First-principles data

| Crystal | Case | Method | Remark | Result |
|---|---|---|---|---|
| Rh(111)/Sc2Si2O7(111) interface | - | r²SCAN+rVV10 with HSE06 band edges | - | electron barrier 2.79 eV |
| film of PrMg(100) [Pm-3m] on VB(001) [Cmcm] | - | r²SCAN+rVV10 | - | work of separation 2.98 J/m²; shortest distance across 2.51 Å; contact potential -1.48 eV |
| monolayer ZrNCl on 1T-TaS2 | - | r²SCAN+rVV10 | - | unrelaxed work of separation 0.240 J/m²; spacing 3.283 Å; work function of the contact 5.204 eV; change of vacuum level on adding the sheet -0.022 eV |
| AlP(110) [F-43m] on Ag2GeS3(100) [Cmc21] | - | r²SCAN+rVV10 with HSE06 band edges | - | valence offset (film less substrate) 0.04 eV; conduction offset (film less substrate) 0.68 eV |
| LaxY1−xScO3 (x = 0.5)–YxBi1−xScO3 (x = 0.5) heterointerface, coherently strained to (001)-oriented SrTiO3 | - | a dielectric-dependent hybrid + SOC | this method failed a lab check: barrier for electrons | electron barrier from the first layer into the second -1.284 eV |
| Cl_i at the TiC(111)/4H-SiC(000-1) interface | 2D concentration of 3.05×10¹⁴ atoms per cm² | r2SCAN | a lone dopant may differ; an idealized interface; this method failed its lab check on Si and Ge | energy relative to the main interface site (as an interstitial, in the interior of 4H-SiC) 4.32 eV; energy relative to the main interface site (as an interstitial, in the interface) 0.00 eV; energy relative to the main interface site (as an interstitial, in the interior of TiC) -0.01 eV |
| amorphous ZrO2–crystalline WAlN2 interface, with 2 interfacial O atoms per nm² | - | r2SCAN | a learned potential made the glass | work function of the parted electrode 4.799 eV; unrelaxed work of separation 4.652 J/m² |
| I41/amd YSi2(001) on Pnnm CuSe2(101) | - | r²SCAN+rVV10 | - | work of separation 2.06 J/m²; shortest distance across 2.24 Å; contact potential -0.58 eV |
| Pd(110) [Fm-3m]/ScAuSn(110) [F-43m] interface | - | r²SCAN+rVV10 with HSE06 band edges | this method failed a lab check: a barrier's change between two metals on one substrate | electron barrier 0.32 eV; hole barrier -0.16 eV |
| film of NiAl(110) [Pm-3m] on CaNb2O4(100) [Pbcm] | - | r²SCAN+rVV10 | this method failed a lab check: work of separation | work of separation 1.55 J/m² |
| MgRu on amorphous Al2O3 | - | r²SCAN with HSE06 band edges | a learned potential made the glass; doubtful | hole barrier 4.964 eV |
| Sr2GeSe4(100) [Ama2] on HoNiSb(110) [F-43m] | - | r²SCAN+rVV10 with HSE06 band edges | 4f levels left out | valence offset (film less substrate) -1.90 eV; conduction offset (film less substrate) 0.32 eV |
| film of MoS2(0001) [P63/mmc] on KN3(112) [I4/mcm] | - | r²SCAN+rVV10 | - | work of separation 0.28 J/m²; shortest distance across 3.07 Å; interface dipole 0.27 eV |
| amorphous HfSiO4–crystalline Ta3ScN4 interface | - | r2SCAN | a learned potential made the glass; this method failed its lab check | effective work function 4.797 eV |
| film of BN(0001) [P63/mmc] on HfSe2 monolayer | - | r²SCAN+rVV10 | an idealized interface; this method failed its lab check | inverse interface capacitance with relaxed ions 8.0 m²/F; added equivalent oxide thickness with relaxed ions 2.8 Å |
| ZnS0.875Se0.125/Al0.75Ga0.25P on AlP(110) | - | HSE06 + SOC | - | hole barrier from the first layer into the second -0.657 eV; computed first layer's gap 3.059 eV; computed second layer's gap 2.241 eV |